Crystal	Symmetry	Method	Result
Ba2Pd3AuGa4	No. 115	r2SCAN	shear modulus 14.4 GPa; Young's modulus 40.5 GPa; Poisson ratio 0.41; density 8.20 g/cm³; hydrostatic bulk modulus 73.9 GPa; universal anisotropy index 4.4
Sc3Ru	No. 63	r2SCAN	unscreened plasma energy of free electrons 2.39 eV; least unscreened plasma energy over polarisations 1.86 eV; lowest plasmon 12.79 eV; plasmonic quality −ε1/ε2 at 633 nm 0.06; sunlight absorbed by an opaque piece 44 %; daylight through a 10 nm film 25 %
Y2MgIn2	P4/mbm	r2SCAN	absorption of a small sphere in water (400 to 700 nm) 21 μm²/μm³; absorption of a small sphere in water (700 to 1350 nm) 8.6 μm²/μm³
strontium oxyorthosilicate	No. 140	r2SCAN shifted to the HSE06 gap	onset of direct absorption at 1 per μm 5.83 eV; computed onset above band gap 0.27 eV; onset of direct absorption at 10 per μm 6.81 eV; direct absorption at 589 nm 0.00 per μm; efficiency of an ideal solar cell 0.5 μm thick by direct absorption 0.0 %
Rb2MgNp2S6	No. 12	r2SCAN+rVV10	nearest neighbours (Mg–S) 2.65 Å; nearest neighbours (Np–S) 2.70 Å; nearest neighbours (Rb–S) 3.31 Å
WMo2Se6	No. 156	HSE06	computed band gap 1.49 eV
Ca3Pd3Cu2	No. 63	r2SCAN	colour CIELAB (L*) 76; colour CIELAB (a*) 1; colour CIELAB (b*) 8; colour CIELAB (C*) 8
Ba(SCN)Cl	P21/m	r2SCAN	bulk modulus 30 GPa
Fe3Pt2	No. 139	r2SCAN	energy of formation -0.26 eV per atom
Sr2MgRh2	No. 127	r2SCAN	states at the Fermi level 0.30 per eV per atom
Mn2Co4Zn2C	I4/mmm	r2SCAN	magnetisation 1.28 T; spin polarisation at Fermi level -41 %
BaNpO2(PO4)·H2O	No. 14	r2SCAN	nearest neighbours (H–O) 0.97 Å; nearest neighbours (P–O) 1.52 Å; nearest neighbours (Np–O) 1.86 Å; nearest neighbours (Ba–O) 2.74 Å